Computed values

crystal & space group & system & theory & remark & ΔH$_f$ [eV per atom] \\
\hline
trigonal Pt$_2$SSe$_2$Te & P3m1, no. 156 & 2D slab, 1-layer-thick film & PW91 & doubtful: it includes the strain energy of another functional's geometry & -0.32 \\
Sn4Cu3Au & P-3m1 & - & PET-MAD-S 1.6 (machine-learned potential) & - & -0.02 \\
monoclinic InGaScAlO$_6$ & Cm, no. 8 & - & r2SCAN & doubtful: it includes the strain energy of another functional's geometry & -2.64 \\
Pt2GeSi & Pmn21 & - & PET-OMat-S (machine-learned potential) & - & -0.56 \\